| formula | symmetry | case | theory | remark | result | experimental value |
|---|---|---|---|---|---|---|
| TiHfN<sub>2</sub>Br<sub>2</sub> | Pmm2, No. 25 | - | PBE+D3(BJ) | - | volume 19.6 Å³/atom | - |
| AuPdTi<sub>2</sub> | Pmm2, No. 25 | - | PBE | doubtful: it includes the strain energy of another functional's geometry | formation energy -0.44 eV/atom | - |
| HfGeSi<sub>4</sub>N<sub>8</sub> | Pm, No. 6 | - | GFN1-xTB (tight binding) | - | hole mass (harmonic mean over directions) 2.958 m_e; shear modulus (Hill average) 32.56 GPa; Young's modulus (Hill average) 91.28 GPa; highest zone-centre vibration of the computed cell 991.7 cm⁻¹; Poisson's ratio (Hill average) 0.402; longitudinal speed of sound in a polycrystal 6.582 km/s | - |
| NbOBrI | C2 | sheet, 1 layer | PBE+D2 | - | ionization energy 5.54 eV | - |
| rhombohedral Sb2Te3 | R-3m | under +3% of biaxial strain in the (0001) plane | PBE+D3(BJ) | - | lattice constant a 4.402 Å; lattice constant c 28.89 Å | unstrained Sb2Te3 (trigonal, R-3m): a = 4.252 Å |
| SiGe | Cm, No. 8 | - | PET-MAD-S 1.6 (machine-learned potential) | - | volume 21.4 Å³/atom | - |
| rock-salt ZrN | Fm-3m | (001) surface, 20.5 Å film | r2SCAN | - | work function 2.07 eV | ZrN (Fm-3m): work function 3.9 eV |
| MoW<sub>3</sub>Te<sub>8</sub> | Pm, No. 6 | As substitutional on Te (site 8 of 8), 1/16 substitution | PET-OMat-S (machine-learned potential) | doubtful: it includes the strain energy of another functional's geometry | substitution energy 0.56 eV | - |